Simulation summary

Calculations on the initial uptake of MoOCl4 with no inhibitor on bare Mo(110) versus amorphous SiO2 with 4.1 OH per nm² (precursor at 10 Pa) with transition-state theory on optB88-vdW//r²SCAN+rVV10 (no better than guessing on published processes) (remark: r2SCAN+rVV10 missed its lab check on sticking probabilities; first steps on ideal surfaces, not a film's selectivity; one patch of a glass that a learned potential made; the slab has a lower form; this approach missed its lab check on selectivity; uptake on Mo(110) may be too high) yield a log10 of the Mo(110)/SiO2 uptake rate ratio at 250 °C of 1.1, a log10 of the Mo(110)/SiO2 uptake rate ratio at 400 °C of 1.9 and a log10 of the Mo(110)/SiO2 uptake rate ratio at 550 °C of 2.4.